First-principles data

| Compound | Symmetry | System | Method | Result |
|---|---|---|---|---|
| ordered Zr0.5Ti0.5N | P4/mmm, tetragonal | nitrogen diffusion via vacancies, path: the easiest that leads in all three directions | r²SCAN on a learned potential's paths | 3D migration barrier 3.45 eV |
| MnP2O6 | C2/c, monoclinic | (11-1) slab, top layer O, then Mn (out of MnO), O (out of PO), PO2, O, O, P2O (out of P2O2) and O, from the bulk band edges | r²SCAN+U | VBM depth below vacuum 7.6 eV |